First-principles data

Task: estimate the DFT-PBEsol result for L12 PtCo₃.
Answer: enthalpy of formation -0.04 eV atom⁻¹

Q: What does PET-OMAD-S (machine-learned potential) give for tetragonal tantalum monophosphide (I4₁md, #109) (+1.6% axial strain in the [110] direction)?
A: The V/N is 15.6 Å3/atom.